Computed values

Fe$_2$Ge (P$\bar{3}$m1) | r2SCAN | bulk modulus B: 142 GPa
Co$_3$La$_2$Si$_5$ (Ibam) | r2SCAN | maximum local spin magnetic moment μ$_{spin}$ within a sphere: 0.95 Bohr magnetons
C$_6$H$_6$N$_2$O$_2$S (P2$_1$/c) | r²SCAN+rVV10 | ΔH$_f$: -0.25 eV/atom
Ca5Au2In (I4/mcm) | r2SCAN | volume-specific absorption cross-section σ$_{abs}$/V of a small sphere in H₂O (400–700 nm): 46 μm²/μm³ | volume-specific absorption cross-section σ$_{abs}$/V of a small sphere in H₂O (700–1350 nm): 5.9 μm²/μm³